DFT results

ZnNi(CN)4 (P42/mcm) by hybrid DFT (HSE06) -> computed min. direct gap 5.37 eV, computed band gap with SOC 5.25 eV
NaCsSiF6 (No. 149) by DFT (r2SCAN) -> mean Cs Bader volume 37.4 Å³, mean Na Bader volume 8.5 Å³, mean Si Bader volume 2.3 Å³, mean F Bader volume 16.1 Å³
Ni2TeSe (No. 38) by DFT (r2SCAN) -> D(E_F) with spin-orbit interaction 0.52 per eV per atom
Ta3PuRb2O12 (No. 166) by r²SCAN+U -> absolute value of the nuclear quadrupole coupling constant of tantalum 2554 MHz, highest nuclear quadrupole resonance frequency of tantalum 547 MHz
Ga2Zr6B (No. 189) by DFT (r2SCAN) -> optical reflectivity R at 450 nm 46 %, optical reflectivity R at 550 nm 50 %, optical reflectivity R at 633 nm 57 %, optical reflectivity R at 650 nm 58 %
Ti3Ir2Cu (Cmmm) by DFT (r2SCAN) -> position of the reflectivity dip 470 nm, dip reflectivity R_dip 42 %
TlCuI2Br6 (P-1) by r²SCAN+rVV10 -> average Tl Bader charge 0.81 e, average Cu Bader charge 0.80 e, average I Bader charge 0.29 e, average Br Bader charge -0.37 e
Sr2PaS5H (No. 36) by r²SCAN with spin–orbit coupling -> valence-band spin splitting 0.00 meV, spin-splitting parameter α of the valence band 0.09 eV Å, energy separation of the spin-split conduction bands 2 meV
Cu3PdBa2Ge4 (No. 115) by DFT (r2SCAN) -> CIE 1976 lightness 78, redness (a*) 4, color parameter b* 22, chroma (C*_ab) 23
C15H10BrClO3 (No. 2) by hybrid DFT (HSE06) -> computed VBM–CBM gap 4.13 eV
SnMnMg30O32 (No. 123) by r²SCAN+U -> net spin moment 0.00 μB/atom
AlCu2Y2 (No. 127) by DFT (r2SCAN) -> average Y Bader charge 1.57 e, average Cu Bader charge -1.31 e, average Al Bader charge -0.53 e
Ca6FeN5 (P63/mcm) by DFT (r2SCAN) -> m_e* 3.60 m_0
Zn6SrBa2 (No. 191) by DFT (r2SCAN) -> volume-normalized absorption cross section of a small nanosphere in water (400–700 nm) 40 μm²/μm³, volume-normalized absorption cross section of a small nanosphere in water (700–1350 nm) 5.8 μm²/μm³
Ru5La2Si4 (No. 69) by DFT (r2SCAN) -> mean La Bader volume 21.2 Å³, mean Ru Bader volume 20.0 Å³, mean Si Bader volume 12.7 Å³
NbTi2HfN4 (No. 10) by DFT (r2SCAN) -> optical reflectivity R at 450 nm 53 %, optical reflectivity R at 550 nm 81 %, optical reflectivity R at 633 nm 88 %, optical reflectivity R at 650 nm 88 %
GaSc5 (No. 65) by DFT (r2SCAN) -> compression modulus 63 GPa
nickelous nitrate (Ni(NO3)2) (No. 205) by r²SCAN+U -> average Ni Bader charge 1.44 e, average N Bader charge 0.93 e, average O Bader charge -0.55 e
Np2YK3Te6 (No. 12) by r²SCAN+rVV10 -> mean K Bader volume 22.3 Å³, mean Y Bader volume 16.8 Å³, mean Np Bader volume 24.0 Å³, mean Te Bader volume 50.5 Å³
Sn6Co4Sc (No. 121) by DFT (r2SCAN) -> nearest-neighbour bond length d(Co–Sn) 2.49 angstrom, nearest-neighbour bond length d(Sc–Co) 3.08 angstrom
NpCa4N5 (No. 87) by r²SCAN shifted to the HSE06 gap -> long-wavelength limit of the optical refractive index n_∞ 2.48, high-frequency dielectric constant ε_∞ 6.16, real part of the complex refractive index at 589 nm 2.67, birefringence in the long-wavelength limit 0.088, 589 nm birefringence 0.028, energy at which direct absorption first reaches 1 per micrometre 2.65 eV
FrZnCmSe3 (Cmcm) by r²SCAN+rVV10 shifted to the HSE06 gap -> long-wavelength limit of the optical refractive index n_∞ 2.34, high-frequency dielectric constant ε_∞ 5.47, real part of the complex refractive index at 589 nm 2.48, birefringence in the long-wavelength limit 0.125, 589 nm birefringence 0.163, Abbe coefficient 11
SrIrCu (Imma) by DFT (r2SCAN) -> width of the hyperbolic region 0.00 eV, average interband contribution to Im(ε) in the 800–2500 nm range 28
C11H11NO4 (No. 2) by r²SCAN+rVV10 -> occupation n_2p per N atom 3.5, centre of gravity of the occupied N 2p states with respect to the top of the valence band -7.00 eV